DFT results

Task: estimate the BEEF-vdW result for Rb₃SbTe₄ (space group No. 217).
Answer: CBM effective mass 0.57 m_0

Task: estimate the r²SCAN+rVV10 result for CTe₂ (carbon ditelluride) (space group No. 205) (at a pressure of 2 GPa).
Answer: crystal density 4.862 g/cm^3, mean NN distance 1.904 angstrom and minimum nearest-neighbour distance for Te 1.904 angstrom